Simulation summary

[r²SCAN] ScZr2Te4 in C2/m, No. 12: incompressibility = 57 GPa
[r²SCAN] Bi6O8S in R-3, No. 148: net magnetization = 0.00 Bohr magnetons per atom
[r²SCAN] RbNa2BN2 in I4/mmm: net magnetization = 0.00 Bohr magnetons per atom
[r²SCAN+rVV10] Re2O5(SO4)2 in Pba2: net magnetization = 0.00 Bohr magnetons per atom
[HSE06+D3] ZnSnN2 in P3m1: theoretical minimum direct energy gap = 2.29 eV, theoretical E_gap with SO coupling = 1.99 eV, mass density = 7.47 g cm⁻³, decomposition energy ΔEd (compound minus competing phases) = 110 meV atom⁻¹
[r²SCAN+rVV10] In15MoSe16S8 in Cm, No. 8: shear modulus G = 7 GPa, E = 19 GPa
[r²SCAN+rVV10] K7Al2Sb5 in P2_1/m, No. 11, (101) facet: E_surf = 0.38 J m-2
[r²SCAN+rVV10] LaSc4Au5 in P4/mmm, (001) surface: E_surf = 1.39 J m-2
[HSE] gallium monoxide in P6_3/mmc, No. 194, spin polarization neglected: theoretical bandgap = 2.28 eV
[the study of a defect (r²SCAN, against HSE06's band edges)] Th2Se5 in Pbcn, Te on Th's site: E_form (mid-gap Fermi level, growth conditions favoring the defect) = 1.76 eV
[r²SCAN+rVV10] YBiTe3 in R3m: theoretical bandgap = 1.26 eV
[r²SCAN+rVV10] SrGaSn in P63/mmc, (10-12) surface: E_surf = 0.92 J m-2